- orthorhombic EuNiIn2 (Cmcm, No. 63): r2SCAN largest atomic moment 6.78 μB, magnetisation 0.93 T, size of the spin polarisation at Fermi level 47 %, lead of parallel spins over the best other order 15 meV per magnetic atom
- rhombohedral Hf4B2O (R-3m, No. 166): r2SCAN density 12.63 g/cm³, cohesive energy 7.02 eV/atom, states at Fermi level 0.567 per eV per atom
- Li5MnN4 (I-42m): r2SCAN energy of formation -0.4 eV per atom
- orthorhombic CaVO3 (Pnma): r2SCAN density 4.33 g/cm³, energy above competing phases -21 meV/atom, cohesive energy 6.08 eV/atom, states at Fermi level 0.31 per eV per atom [measured: density 4.291 g/cm³ (perovskite type, X-ray cell volume)]